- As on the Si site at the (114)[1-10] symmetric tilt grain boundary in C11b MoSi₂, Si-site substitution, d = 1.6 Å from the GB plane, GB area per solute 0.81 nm²: DFT (r2SCAN) (remark: not checked against measurements) E_seg relative to a substitutional site in bulk MoSi₂ (negative if bound) -0.15 eV